Simulation summary

We ran HSE06+SOC on electron carriers in ordered BeSe₀.₅S₀.₅ in #115 and found that its Seebeck coefficient at 600 K (doping 1e+18 per cm³) is -454 μV/K, its Seebeck coefficient at 600 K (doping 1e+19 per cm³) is -262 μV/K and its Seebeck coefficient at 600 K (doping 1e+20 per cm³) is -115 μV/K.